VHfN2 (001) (Pmmn, #59), 5.1-Å-thick slab by DFT (PBE) -> electron work function 3.62 eV
hexagonal tungsten disilicide (0001), 11.1-Å-thick slab by PW91 -> electron work function 4.37 eV; vs experiment: WSi2 (I4/mmm): work function = 4.62 eV
NiAs-type CuSn (10-10) (P63/mmc, #194), 14.2-Å-thick slab by DFT (PBEsol) -> electron work function 4.36 eV
NiPtGe (100) (I-4m2, #119), 9.7-Å-thick slab by DFT (PBE) -> electron work function 4.85 eV